Computed values

| formula | space group | method | calculated least direct gap [eV] | calculated band gap with spin-orbit coupling [eV] |
|---|---|---|---|---|
| NaLaUS4 | Imma | r²SCAN+rVV10 | 0.36 | 0.00 |